Computed values

| Formula | System | Theory | Longest O-H bond length within the adsorbate [Å] |
|---|---|---|---|
| H2O adsorbed on Ir(111) precovered with 1.9 (EtCp) per nm² | 1.61 nm² cell | rev-vdW-DF2 | 0.99 |